| Formula | Symmetry | Theory | Remark | Enthalpy of mixing ΔH_mix from the P63/mmc end members Mg₂Cu₃Ga and Cd₂Cu₃Ga [meV/atom] |
|---|---|---|---|---|
| MgCdCu3Ga | P63mc | mBEEF | doubtful: it includes the strain energy of another functional's geometry | -28.52 |